First-principles data

Pt3Au2, (0001) film, approximately 12 Å thick, {111} in cubic notation, with palladium replacing the outermost platinum; HSEsol (remark: doubtful); work function 5.40 eV
CoNiCu3 [Cm, no. 8]; PET-OMat-S (machine-learned potential); shear modulus (Hill average) 68.05 GPa; Young's modulus (Hill average) 179.5 GPa; Poisson's ratio (Hill average) 0.319; longitudinal speed of sound in a polycrystal 5.324 km/s; transverse speed of sound in a polycrystal 2.745 km/s; elastic Debye temperature 407.4 K
Sr3TiFe2O9 [P-3m1, no. 164], neutral O vacancy defect (next to 1 Fe and 1 Ti), 45-atom host supercell; r2SCAN; density of states within about 0.4 eV of the Fermi level 0.130 states/eV per atom; net spin moment of the cell 25.92 μB; largest spin moment on one atom 3.719 μB
RhTeBr, neutral Te vacancy defect in a sheet, 36-atom supercell, referenced to the pure elements; r2SCAN (remark: doubtful: it includes the strain energy of another functional's geometry); defect formation energy 3.24 eV
chalcopyrite ZnSnAs2, Ta incorporated on the Sn sublattice, substituted fraction x = 1/8; PBEsol; calculated gap between filled and empty levels 0.000 eV
NbCu2, (110) film, approximately 10 Å thick, {100} in cubic notation, with silver replacing the outermost copper; HSE06; work function 4.54 eV
Hg3Se2Te [Pmm2, no. 25]; r2SCAN+SOC; calculated gap between filled and empty levels 0.031 eV
KRuPb2O6 [P21/c], (010) surface, 6.3 Å film; HSEsol; largest spin moment on one atom 0.810 μB
YFeCo3B [P6/mmm, no. 191]; r2SCAN; density of states within about 0.4 eV of the Fermi level 0.689 states/eV per atom; spin polarisation near the Fermi level -47.42 %; largest spin moment on one atom 2.928 μB; vs experiment: ordered moment = 1.1 μB (for Fe, 300 K, 6i site, neutron diffraction)
V3PdN [R-3m, no. 166]; PBEsol; density of states within about 0.4 eV of the Fermi level 0.978 states/eV per atom
InSbTe3 [P2/m, no. 10]; rev-vdW-DF2; volume 31.8 Å³/atom
BiSbTe3 [P21/m, no. 11], sheet, 1L; r2SCAN+D3(BJ); mean distance to the nearest neighbour 3.014 Å; height between the outermost atoms 7.480 Å; lattice constant a 4.313 Å; lattice constant b 7.490 Å
Co2PdAl3 [P4/mmm]; PBEsol; energy of formation -0.69 eV/atom
Mg4Rh7As6 [Im-3m, no. 229], neutral Rh vacancy defect (4-fold site), 34-atom supercell, referenced to the pure elements; OFR2 (remark: doubtful: it includes the strain energy of another functional's geometry); defect formation energy 1.30 eV
CaYRh2 [P4/mmm], (110) surface, 7.1 Å film; HSE03; calculated band gap 0.00 eV
Sc2TaBC [C2, no. 5]; r2SCAN; transverse speed of sound in a polycrystal 3.710 km/s; elastic Debye temperature 490.6 K
Ca2PdCuAl4 [Amm2, no. 38], neutral Ca vacancy defect (next to 10 Al and 3 Pd), 32-atom supercell, referenced to the pure elements; rev-vdW-DF2 (remark: doubtful: it includes the strain energy of another functional's geometry); defect formation energy 2.59 eV
Ag2HgSnSeSTe2 [Cm, no. 8]; PET-OMAD-S (machine-learned potential); energy of mixing from Ag2HgSnSe2Te2 and Ag2HgSnS2Te2 in the Fmm2 structure -1.161 meV/atom
TaW2Mo5 [I4/mmm], V substituting for W, 1 in 8; HISS; density of states within about 0.4 eV of the Fermi level 0.348 states/eV per atom
TiNb6Ga [Amm2], Hf substituting for Ti, 1 in 4; PBEsol; density of states within about 0.4 eV of the Fermi level 1.004 states/eV per atom
Ba2NiGe [R3m, no. 160], (11-20)-oriented surface, 4.3 Å slab; PBEsol; density of states within about 0.2 eV of the Fermi level 1.171 states/eV per atom
Sc3InAl3N7 [Cm, no. 8], Zr incorporated on the Sc sublattice (site 3 of 3), substituted fraction x = 1/9; r2SCAN; substitution energy 1.41 eV
Ba2NiP [R3m, no. 160], neutral Ba vacancy defect (site 2 of 2), 28-atom supercell, referenced to the pure elements; MACE-MPA-0 (machine-learned potential); defect formation energy 1.49 eV
Sn4GeS4Se6 [Cm, no. 8], sheet, 2 layers thick; rVV10; cleavage energy 0.40 J/m2